Simulation summary

quaternary Heusler CrFeCoGe (F$\bar{4}$3m), (110) face, 8.0 Å film
functional: BEEF-vdW
remark: doubtful
density of states within about 0.2 eV of the Fermi energy: 0.968 states/eV per atom
near-E$_{F}$ spin polarization: 60.92 %
highest spin moment of any atom: 2.560 Bohr magnetons

ScCoC$_{2}$ (P4/nmm)
functional: MS-B86bl
density of states within about 0.2 eV of the Fermi energy: 0.147 states/eV per atom

CaZnGa$_{3}$ (I$\bar{4}$m2), (100) face, 8.3 Å film
functional: TM
density of states within about 0.2 eV of the Fermi energy: 0.389 states/eV per atom

WReS4 (Cm), sheet, 2 layers
functional: r²SCAN+D3(BJ)
density of states within about 0.2 eV of the Fermi energy: 0.472 states/eV per atom